| Formula | Symmetry | Case | Method | Remark | Result |
|---|---|---|---|---|---|
| Ga_Hf near the a-HfO2/a-In3GaZn2O8 interface | - | z = 1.2 Å into a-HfO2 (z = 0 at interface 2), bonding neighbors: 6 O | hybrid DFT (HSE06) | one site in one model; a metastable level; involves a charge at which the stack's own anions bond to each other; this method missed its lab check; includes rebonding | mass-weighted displacement ΔQ between charge states +1 and 0 12.0 amu^½ Å |
| antiferrodistortive TiSrO3 | - | Ti vacancy (V_Ti), M_tot = 1 μ_B at q = -1, M_tot = 0 μ_B at q = -2, metastable state at q = -1 | DFT (r2SCAN) | one charge is never the lowest (negative U); one charge would lose its carrier to a band; depends on the cell's size; may include a distortion of the host itself | mass-weighted displacement ΔQ between charge states -1 and -2 2.72 amu^½ Å; largest shift in atomic position between the relaxed -1 and -2 charge states 0.21 Å |
| GaN | - | Mn–Ca defect pair (Mn_Ga–Ca_Ga), spin magnetic moments of 3 and 4 μB in charge states 0 and -1, respectively | hybrid DFT (HSE06) | - | mass-weighted displacement ΔQ between charge states 0 and -1 1.24 amu^½ Å; largest shift in atomic position between the relaxed 0 and -1 charge states 0.14 Å |
| HfZrO4 | Pc | vacancy of O next to a vacancy of Zr, on the O site with 1 Hf + 2 Zr neighbours at a mean 2.11 Å, net spin 1 μB at charge -1 and 0 μB at charge -2 | hybrid DFT (HSE06) | one charge is never the lowest (negative U) | mass-weighted displacement ΔQ between charge states -1 and -2 3.49 amu^½ Å; largest shift in atomic position between the relaxed -1 and -2 charge states 0.32 Å |
| ZnGaInO4 | No. 10 | F–Li defect pair (F_i–Li_Zn), ordered-cation model, N↑ − N↓ equivalent to 3 μB at q = +1 and 2 μB at q = 0, q = 0 not in its lowest-energy configuration but a metastable one | DD-r2SCAN | the same atoms are lower as another defect | mass-weighted displacement ΔQ between charge states +1 and 0 3.67 amu^½ Å; largest shift in atomic position between the relaxed +1 and 0 charge states 0.26 Å |
| AlN | - | vacancy–Ga defect pair (V_Al–Ga_Al), spin magnetic moments of 2 and 3 μB in charge states +1 and 0, respectively | DD-r2SCAN | may be a broken-symmetry spin state | mass-weighted displacement ΔQ between charge states +1 and 0 1.01 amu^½ Å; largest shift in atomic position between the relaxed +1 and 0 charge states 0.10 Å |
| rutile TiO2 | P42/mnm | Cu on Ti's site, net spin 1 μB at charge -2 and 0 μB at charge -3 | DFT (r2SCAN) | depends on the cell's size | mass-weighted displacement ΔQ between charge states -2 and -3 1.34 amu^½ Å; largest shift in atomic position between the relaxed -2 and -3 charge states 0.12 Å |
| monoclinic HfO2 | No. 14 | vacancy–W defect pair (V_Hf–W_Hf), spin magnetic moments of 0 and 1 μB in charge states -2 and -3, respectively | DD-r2SCAN | - | mass-weighted displacement ΔQ between charge states -2 and -3 1.91 amu^½ Å; largest shift in atomic position between the relaxed -2 and -3 charge states 0.16 Å |
| MgO | Fm-3m | C on O's site, net spin 1 μB at charge +3 and 2 μB at charge +2, in a metastable form at charge +2 | hybrid DFT (HSE06) | it has rearranged away from the named sites; one charge is never the lowest (negative U) | mass-weighted displacement ΔQ between charge states +3 and +2 2.80 amu^½ Å; largest shift in atomic position between the relaxed +3 and +2 charge states 0.38 Å |
| Ge | - | O–N defect pair (O_i–N_Ge), spin magnetic moments of 0 and 1 μB in charge states +1 and 0, respectively | DFT (r2SCAN) | depends on the cell's size | mass-weighted displacement ΔQ between charge states +1 and 0 5.53 amu^½ Å; largest shift in atomic position between the relaxed +1 and 0 charge states 0.52 Å |
| h-BN | No. 194 | C incorporated on the N sublattice (C_N), spin magnetic moments of 0 and 1 μB in charge states +1 and 0, respectively | hybrid DFT (HSE06) | - | mass-weighted displacement ΔQ between charge states +1 and 0 0.49 amu^½ Å; largest shift in atomic position between the relaxed +1 and 0 charge states 0.03 Å |
| low quartz (SiO2) | - | vacancy–Sn defect pair (V_Si–Sn_Si), spin magnetic moments of 0 and 1 μB in charge states -2 and -3, respectively | HISS | the same atoms are lower as another defect; it has rearranged away from the named sites; one charge is never the lowest (negative U); an unsure charge correction | mass-weighted displacement ΔQ between charge states -2 and -3 10.75 amu^½ Å; largest shift in atomic position between the relaxed -2 and -3 charge states 1.23 Å |
| GaAs | - | vacancy–O defect pair (V_As–O_As), spin magnetic moments of 0 and 1 μB in charge states 0 and -1, respectively | hybrid DFT (HSE06) | one charge is never the lowest (negative U); the same atoms are lower as another defect | mass-weighted displacement ΔQ between charge states 0 and -1 4.32 amu^½ Å; largest shift in atomic position between the relaxed 0 and -1 charge states 0.43 Å |
| monoclinic ZrO2 | No. 14 | La incorporated on the Zr sublattice (La_Zr), spin magnetic moments of 1 and 0 μB in charge states 0 and -1, respectively | hybrid DFT (HSE06) | the same atoms are lower as another defect | mass-weighted displacement ΔQ between charge states 0 and -1 2.94 amu^½ Å; largest shift in atomic position between the relaxed 0 and -1 charge states 0.27 Å |
| diamond cubic Si | Fd-3m | Pt on Si's site next to interstitial F, net spin 1 μB at charge 0 and 0 μB at charge -1, in a metastable form at charge -1 | DD-r2SCAN | - | mass-weighted displacement ΔQ between charge states 0 and -1 2.02 amu^½ Å; largest shift in atomic position between the relaxed 0 and -1 charge states 0.10 Å |
| α-Al2O3 | No. 167 | H–Si defect pair (H_i–Si_Al), spin magnetic moments of 0 and 1 μB in charge states +2 and +1, respectively | DD-r2SCAN | it has rearranged away from the named sites; one charge is never the lowest (negative U); the pair isn't bound at some charges | mass-weighted displacement ΔQ between charge states +2 and +1 2.18 amu^½ Å; largest shift in atomic position between the relaxed +2 and +1 charge states 1.02 Å |
| alpha-quartz GeO2 | No. 152 | Mg incorporated on the Ge sublattice (Mg_Ge), M_tot = 0 μ_B at q = 0, M_tot = 1 μ_B at q = -1, metastable state at q = -1 | HISS | it has rearranged away from the named sites | mass-weighted displacement ΔQ between charge states 0 and -1 6.70 amu^½ Å; largest shift in atomic position between the relaxed 0 and -1 charge states 0.93 Å |
| Si_Hf near the a-HfO2/a-SiO2 interface | - | z = 0.3 Å into a-HfO2 (z = 0 at interface 2), bonding neighbors: 7 O | hybrid DFT (HSE06) | one site in one model; a metastable level; involves a charge at which the stack's own anions bond to each other; not converged with the cell's size; this method missed its lab check; includes rebonding | mass-weighted displacement ΔQ between charge states +2 and +1 18.1 amu^½ Å |
| diamond (C) | - | vacancy–Al defect pair (V_C–Al_C), spin magnetic moments of 1 and 2 μB in charge states 0 and -1, respectively | hybrid DFT (HSE06) | - | mass-weighted displacement ΔQ between charge states 0 and -1 0.48 amu^½ Å; largest shift in atomic position between the relaxed 0 and -1 charge states 0.06 Å |
| 4H-SiC | - | H–Sc defect pair (H_i–Sc_Si), k-type Si site, M = 1 μB (q = -1), M = 0 μB (q = -2), metastable structure at q = -1 | DFT (r2SCAN) | one charge is never the lowest (negative U) | mass-weighted displacement ΔQ between charge states -1 and -2 1.04 amu^½ Å; largest shift in atomic position between the relaxed -1 and -2 charge states 0.12 Å |
| extra C atom at an interstitial site near the amorphous Al2O3/amorphous InGaZn4O7 interface | - | 3.5 Å into the amorphous InGaZn4O7 from interface 2, bonded to 3 O at charge +4, bonded to 1 In + 2 O at charge +2 | hybrid DFT (HSE06) | one site in one model; the glass itself may hold the carrier; includes a wider rearrangement of the stack; not converged with the cell's size; this method missed its lab check; includes rebonding | mass-weighted displacement ΔQ between charge states +4 and +2 15.6 amu^½ Å |
| an O vacancy near the interface of amorphous La2O3 on amorphous HfO2 | - | 5.2 Å into the amorphous HfO2 from interface 2, at a site bonded to 3 Hf | hybrid DFT (HSE06) | one site in one model; includes a wider rearrangement of the stack; not converged with the cell's size; a lower structure may be missing; this method missed its lab check; includes rebonding | mass-weighted displacement ΔQ between charge states +2 and 0 34.0 amu^½ Å |
| InP | - | In interstitial (In_i), spin magnetic moments of 0 and 1 μB in charge states +3 and +2, respectively | DFT (r2SCAN) | - | mass-weighted displacement ΔQ between charge states +3 and +2 1.32 amu^½ Å; largest shift in atomic position between the relaxed +3 and +2 charge states 0.05 Å |
| CuAu-type In0.5Ga0.5As | - | Sb incorporated on the Ga sublattice (Sb_Ga), spin magnetic moments of 0 and 1 μB in charge states +2 and +1, respectively | HISS | - | mass-weighted displacement ΔQ between charge states +2 and +1 2.65 amu^½ Å; largest shift in atomic position between the relaxed +2 and +1 charge states 0.14 Å |